Computed values

## OsSbS in P21/c, +4.5% uniaxial strain along [100]
HSE06@PBE results
theoretical direct gap Eg,dir: 1.804 eV
observed: unstrained OsSbS (P21/c): band gap = 1.2 eV (thermal gap, from data above 700 K, resistivity vs temperature)

## AsI2Sr2Tl in P-6m2, (0001) biaxial strain, ε = +2.25%
GW (G0W0 from PBEsol) results
theoretical direct gap Eg,dir: 1.381 eV

## Ba2O6SnTi in Fm-3m
HSE03 results
theoretical direct gap Eg,dir: 4.274 eV

## CdCl2F2Na2 in P4/mmm
LDA results
theoretical direct gap Eg,dir: 3.634 eV